DFT results

r2SCAN+rVV10 gives trigonal Ti6O(0001)/hexagonal Ti(0001) a work of separation W_sep of 4.75 J/m2, a smallest cross-interface atomic separation of 2.87 Å and a work function difference (Ti6O minus Ti) of -0.00360 eV.